Simulation summary

| compound | system | functional | remark | typical N–N nearest-neighbor distance [Å] | representative nearest-C distance for N atoms [Å] | representative nearest-Ta distance for N atoms [Å] | typical C–C nearest-neighbor distance [Å] | representative nearest-Ta distance for C atoms [Å] | typical Ta–Ta nearest-neighbor distance [Å] |
|---|---|---|---|---|---|---|---|---|---|
| a-Ta₄₅C₃₀N₂₅ | melt-quenched | GGA-PBEsol | some light atoms bonded to each other; a learned potential made the glass | 2.70 | 2.76 | 2.03 | 2.63 | 2.11 | 2.92 |